Calculated properties

- clean (110) surface of RuAl, B atom (bonded to 4 H and B) of intact adsorbed B2H6, adsorption density 1.00 nm⁻²: RPBE ΔSCF on r²SCAN+rVV10 geometries (remark: its lab check passed, but had no case like this; at best metastable, as a reacted form is lower; a charge-transfer final state, so the main line may lie higher) Fermi-referenced B 1s XPS binding energy calibrated to a single measured peak 189.83 eV
- clean (110) surface of NiAl, B atom (in B2H5; bonded to 3 H and B, and to 2 Ni and Al of the surface) of reacted B2H6 (split into B2H5 (on Al and Ni) and H (on Ni)), adsorption density 1.08 nm⁻²: PBEsol ΔSCF on r²SCAN+rVV10 geometries (remark: its lab check passed, but had no case like this; other products may be lower) Fermi-referenced B 1s XPS binding energy calibrated to a single measured peak 189.42 eV
- Co(0001) (clean surface), B atom (in B2H5; bonded to 3 H and B, and to 3 Co of the surface; one of 2 alike) of reacted B2H6 (split into B2H5 (on Co) and H (on Co)), adsorption density 1.19 nm⁻²: r²SCAN ΔSCF on r²SCAN+rVV10 geometries (remark: its lab check passed, but had no case like this; other products may be lower) Fermi-referenced B 1s XPS binding energy calibrated to a single measured peak 188.58 eV
- Mo(110) (clean surface), B atom (in B2H5; bonded to 3 H and B, and to 3 Mo of the surface) of reacted B2H6 (split into B2H5 (on Mo) and H (on Mo)), adsorption density 0.89 nm⁻²: r²SCAN ΔSCF on r²SCAN+rVV10 geometries (remark: its lab check passed, but had no case like this; other products may be lower) Fermi-referenced B 1s XPS binding energy calibrated to a single measured peak 189.07 eV